First-principles data

Task: estimate the DFT-LDA result for monoclinic BaTe₄O₉ (space group C2/c, no. 15) (remark: of the electrons alone, at long wavelengths).
Answer: optical refractive index 2.19 and birefringence Δn 0.170